{"formula": "amorphous oxide of Ga and Zn in the atomic ratio 1:5", "case": "Zn atom (bonded to 4 O; 2.43 Å from the defect) at interstitial H (charge -1; as a hydroxyl; nearest metals Zn at 2.2 Å, Zn at 2.4 Å, Zn at 2.4 Å, Zn at 2.4 Å and Zn at 2.8 Å)", "xc": "LAK on r²SCAN geometries", "remark": "such values missed their lab check; a learned potential made the glass; it may ionize in a larger cell; metals trap two of the electrons, and in HSE06 such forms are almost never as stable as charge +1; includes a lasting rearrangement of the glass", "quadrupole coupling C_Q of ⁶⁷Zn [MHz]": -17.7}
{"formula": "amorphous oxide of In and Zn in the atomic ratio 1:5", "case": "Zn atom (bonded to 5 O; 3.97 Å from the defect) at an O vacancy holding two H (charge +2; as one H on metal and a hydroxyl; the missing O was bonded to 2 In and 2 Zn; nearest metals Zn at 1.8 Å, In at 2.4 Å, In at 2.4 Å, Zn at 2.8 Å and Zn at 3.6 Å)", "xc": "HSE06 on r²SCAN geometries", "remark": "such values missed their lab check; a learned potential made the glass", "quadrupole coupling C_Q of ⁶⁷Zn [MHz]": 6.1}
{"formula": "amorphous oxide of Ga and Zn in the atomic ratio 1:2", "case": "Zn atom (bonded to 4 O; 2.90 Å from the defect) at interstitial H (charge -1; as a hydroxyl; nearest metals Zn at 2.4 Å, Zn at 2.4 Å, Ga at 2.5 Å, Zn at 2.9 Å and Zn at 3.1 Å)", "xc": "HSE06 on r²SCAN geometries", "remark": "such values missed their lab check; a learned potential made the glass; metals trap two of the electrons, and in HSE06 such forms are almost never as stable as charge +1; includes a lasting rearrangement of the glass; the sign means little, as η is near 1", "quadrupole coupling C_Q of ⁶⁷Zn [MHz]": 19.5}
{"formula": "amorphous oxide of In and Zn in the atomic ratio 1:3", "case": "Zn atom (bonded to 4 O and 1 H; to 5 O without the defect; 1.80 Å from the defect) at an O vacancy holding one H (charge -1; as H on metal; the missing O was bonded to 1 In and 3 Zn; nearest metals Zn at 1.9 Å, Zn at 2.1 Å, Zn at 2.1 Å, In at 2.2 Å and Zn at 3.1 Å)", "xc": "LAK on r²SCAN geometries", "remark": "such values missed their lab check; a learned potential made the glass; it may ionize in a larger cell; metals trap two of the electrons, and in HSE06 such forms are almost never as stable as charge +1", "quadrupole coupling C_Q of ⁶⁷Zn [MHz]": -12.2}
{"formula": "amorphous oxide of In and Zn in the atomic ratio 1:2", "case": "Zn atom (bonded to 4 O; 3.60 Å from the defect) at an O vacancy (charge +2; the missing O was bonded to 2 In and 2 Zn; nearest metals Zn at 2.2 Å, In at 2.5 Å, Zn at 2.6 Å, In at 2.6 Å and Zn at 3.3 Å)", "xc": "LAK on r²SCAN geometries", "remark": "such values missed their lab check; a learned potential made the glass", "quadrupole coupling C_Q of ⁶⁷Zn [MHz]": 26.2}
{"formula": "amorphous mixed oxide of indium, gallium and zinc in the atomic proportions 2:1:3", "case": "Zn atom (bonded to 4 O; 3.20 Å from the defect) at two interstitial H from a split H2 (charge 0; as one H on metal and a hydroxyl; the metals nearest to either H are Zn at 1.7 Å, Zn at 1.8 Å, Zn at 2.2 Å, In at 2.6 Å and In at 2.8 Å)", "xc": "r2SCAN", "remark": "such values missed their lab check; a learned potential made the glass", "quadrupole coupling C_Q of ⁶⁷Zn [MHz]": 18.2, "field-gradient asymmetry η": 0.88}
{"formula": "amorphous oxide of Ga and Zn in the atomic ratio 1:1", "case": "Zn atom (bonded to 4 O at 1.89 to 2.03 Å), quenched structure 3, no defects", "xc": "LAK on r²SCAN geometries", "remark": "such values missed their lab check; a learned potential made the glass; the sign means little, as η is near 1", "quadrupole coupling C_Q of ⁶⁷Zn [MHz]": -17.8}